DFT results

## α-cristobalite SiO2(101) with a single-silanol density of 4.9 nm⁻², band of the antisymmetric Si-O stretch of O bonded to two Si (one mode per cell) at the reacting site after the step O-H* + SiMe3(NEt2) → O-SiMe2(NEt2)* + CH4, 1.6 nm² cell
r2SCAN+rVV10 results
remark: the product may have lower forms
average length of the stretching bonds: 1.620 Å
Cartesian spring constant between the bonded atoms along the internuclear axis: 26.2 eV/Å²

## amorphous In2O3, In atom (bonded to 5 O; to 6 O without the defect; 2.99 Å from the defect) at interstitial H (charge -1; as a hydroxyl; nearest metals In at 2.5 Å, In at 2.6 Å, In at 2.6 Å, In at 2.7 Å and In at 3.0 Å)
HSE06 on r2SCAN geometries results
remark: such values missed their lab check, which had only other elements; a learned potential made the glass; it may ionize in a larger cell; metals trap two of the electrons, and in HSE06 such forms are almost never as stable as charge +1; includes a lasting rearrangement of the glass; the sign means little, as η is near 1
¹¹⁵In NMR quadrupolar coupling parameter C_Q: 204 MHz

## V_O–2H complex near the interface of a-HfO2 on a-SiO2, 1.2 Å into the amorphous HfO2 from interface 1
r2SCAN results
remark: one site in one model; a nearby site is lower; a lower state of another sort isn't counted; a lower structure may be missing; not checked against measurements
ΔE_pass relative to H2 molecules, EF at mid-gap of a-HfO2 (negative = exothermic): -0.47 eV

## amorphous In-Ga-Zn oxide (In:Ga:Zn = 1:4:1), In atom (neighbours O at 2.08, 2.11, 2.17, 2.28, 2.31 and 2.44 Å; nearest metal Zn at 3.14 Å), defect-free, quenched sample 7
HSE06 ΔSCF on r2SCAN geometries results
remark: not checked against measurements; a learned potential made the glass
In 3d core-level shift (CLS) from the mean In binding energy in the pristine film: 0.08 eV

## gas-phase protolysis MoCp2Cl2 + CH3OH → Mo(CH3O)Cp2Cl + HCl
r2SCAN-D4//ωB97X-D3(BJ) results
remark: the same calculation in ωB97M-V missed its lab check on transition metals' reaction enthalpies
H(products) − H(reactants) at 298 K: 52.1 kJ/mol

## AlN(0001), with three F for every four top Al atoms, after replacing 4.0 N per nm² by 3 F each, removal of one surface atom as AlF3(g), 1.00 nm² cell
r2SCAN+rVV10 results
remark: not checked against measurements; a rebuilt layer, which a real surface needn't reach; an upper bound; the polar slab has an unscreened field
energy cost of removal at the easiest site found, with any ligands abstracted from the surface: 3.40 eV

## (benzene)(1,3-cyclohexadiene)ruthenium adsorbed on bare Cu2O(111), coverage 0.81 per nm², intact
ωB97M-V//r2SCAN+rVV10 results
remark: not checked against measurements; partly dissociated, with a bond stretched by over 18%; the surface is metastable, as it has a lower form
ΔE_ads (negative means binding): -1.64 eV

## F on O's site in amorphous Ga-Zn oxide (Ga:Zn = 1:5), mean over sites
r2SCAN results
remark: a learned potential made the glass; not checked against measurements
Fermi level, counted upwards from the conduction band minimum, at which the ion takes two electrons and parts into a neutral O vacancy and a distant ion (charge +1): 0.47 eV